* BiTeI (bismuth telluroiodide) (P3m1), 2D sheet, 1L: r2SCAN+D3(BJ) (remark: doubtful) IP 5.81 eV
* YSc₂Al₂N₅ (C2/m): PET-OMat-S (machine-learned potential) volume per atom 11.0 Å^3/atom
* Hg₂Zn₃S₂Te₃ (Cm), neutral vacancy on the S sublattice (VS) (next to 4 Hg), pure-element reservoirs, 30-atom supercell: LDA (remark: doubtful: it includes the strain energy of another functional's geometry) formation energy E_f 1.69 eV
* (100) In₂AlAs₃ surface (I4̄m2), d_slab = 8.4 Å: GGA-PBE calculated direct band gap 1.097 eV
* SnGe₂O₆ (C2): MACE-MPA-0+D3(BJ) (machine-learned potential) ΔHf -1.74 eV atom⁻¹
* TaS₂ (tantalum disulfide), neutral vacancy on the Ta sublattice (VTa) in a sheet, 36 atoms/cell: LDA workfunction 5.51 eV
* LaY (R3m): GGA-PBEsol near-Fermi-level density of states (DOS, window half-width ≈ 0.2 eV) 1.518 states/eV per atom
* wolframite-type zinc tungstate: GGA-PBE calculated energy gap 2.88 eV